Q: What does LDA give for In4PSb3 in Pmm2?
A: The Debye temperature ΘD from the average sound velocity is 219.2 K.

Q: What does PBE give for a 2D sheet of InBi2SbTe6 (in-plane strain: +1.5%, biaxial)?
A: The strain energy is 2.695 meV per atom and the mean in-plane 2D stress (positive = tensile) is 0.957 N/m.